DFT results

compound  case  theory  remark  core-level Si 2p3/2 binding energy (from the vacuum level of the adsorbate-free surface, calibrated to one measured line) [eV]  core-level Si 2p3/2 binding-energy shift (relative to the substrate's own line) [eV]
bare Si0.5Ge0.5(100) in the p(2×2) buckled-dimer reconstruction  surface Si atom (bonded to Si and 2 Ge, and to C of the adsorbate; 0.5 Å below the adsorbate-free surface's top heavy atom) beside intact adsorbed hexafluorobutadiene, at a coverage of 0.82/nm²  PBEsol ΔSCF on r2SCAN+rVV10 geometries  its lab check passed, but had no case like this; one random arrangement of the alloy  104.39  0.09